First-principles data

Sr2AgAuO4 [No. 12], neutral F in an interstitial position, 24-atom supercell, referenced to the pure elements
functional: GGA-PBEsol
defect formation enthalpy ΔH_f: -1.21 eV

CsBaTeF [No. 129]
functional: SevenNet-0 (machine-learned potential)
remark: doubtful: it relaxed to a cell whose proportions differ from the given one's by over 8%
C11: 35.19 GPa
C12: 16.40 GPa
C13: 23.57 GPa
C33: 64.74 GPa
C44: -0.47 GPa

W4SnS10 [Cm], sheet, 1 layer
functional: HSE06+D3(BJ)
valence band maximum below the vacuum level: 5.80 eV

VRu2Zn [No. 225]
functional: SOGGA
average DOS within approximately ±0.2 eV of the Fermi level: 0.911 states/eV per atom
Fermi-surface average of v_F: 3.172 10⁵ m/s

Ti2Pd2Sn [No. 166], (0001) facet, thickness t = 9.5 Å
functional: r²SCAN
WF: 3.74 eV

Ag7Al [No. 2], neutral B in an interstitial position, 24-site supercell
functional: GGA-PBEsol
average DOS within approximately ±0.4 eV of the Fermi level: 0.260 states/eV per atom

SiSe2 [P-4m2], sheet, 2 layers
functional: DFT-LDA
calculated E_g (direct): 1.116 eV

NiAg2Al4 [No. 107], (100) facet, thickness t = 4.3 Å
functional: HSE
WF: 4.29 eV